Calculated properties

rev-vdW-DF2 gives the band of the torsion of CH3 bonded to N (mixed with the skeletal bend at Ti bonded to three Ir and three N; 5 modes per cell) at the reacting site after the step Ti(NMe2)4 → Ti(NMe2)3* + NMe2* on uncovered (111) face of iridium (1.0 nm² supercell) (remark: not checked against measurements; the product may have lower forms) an infrared band strength per cell for out-of-plane polarisation of 7.2 km/mol.
PBEsol on HSE06 geometries predicts that Ru on Ti's site in rutile TiO2 (P42/mnm) (charge +1, spin 3/2, about D2h symmetry, nucleus: O with 3 Ti at 1.95 to 1.97 Å, 3.55 Å from the atom with the most spin, mean of 4 alike) has a ¹⁷O Fermi contact term of -0.45 MHz, an A$_{dip}$(¹⁷O) (A∥ = A$_{iso}$ + 2A_dip) of 0.30 MHz, a quadrupolar coupling constant χ of oxygen-17 of 1.05 MHz and a Voronoi spin population of the atom of 0.009 electrons.